Nb [Im-3m, no. 229], Sc on Nb's site at the top of the slip by 1/2[1-11] on (110) by DFT (r2SCAN) -> Bader charge on Sc at the site closest to the fault plane 1.27 e, distance between scandium and its closest atom, for Sc on the site nearest the fault plane 2.908 angstrom, Q<sub>Bader</sub>(Sc), far from the fault 1.29 e, d<sub>NN</sub>(Sc) far from the fault 2.937 angstrom, relaxation volume Ω<sub>rel</sub> in the bulk-like region distant from the fault 3.9 Å^3